First-principles data

1. Cr2CO (P-6m2), (11-20) surface, 6.8 Å film: PBE (remark: doubtful) calculated band gap 0.0 eV
2. trigonal HfTi2N3 (P-3m1), point defect O_N (site 1 of 4), 4.17% O substitution: PBE density of states within about 0.4 eV of the Fermi level 0.387 states/eV per atom